crystal & system & method & remark & result \\
\hline
Sn_Ir substitutional defect in amorphous Ir₄₅Ta₅₅ & arithmetic mean over sites & PBEsol on r2SCAN geometries & not checked against measurements; a learned potential made the glass; only 2 sites gave a value; sites were chosen for an easy hop of the host's atom & binding energy to a neighbouring Ir vacancy (positive if they attract) 0.06 eV; barrier to hop into a neighbouring Ir vacancy 0.44 eV \\
Hf on Ir's site in amorphous Ir45Ta55 & mean over sites & RPBE on r2SCAN geometries & not checked against measurements; a learned potential made the glass; only 1 site gave a value; sites were chosen for an easy hop of the host's atom & binding energy to a neighbouring Ir vacancy (positive if they attract) -0.06 eV \\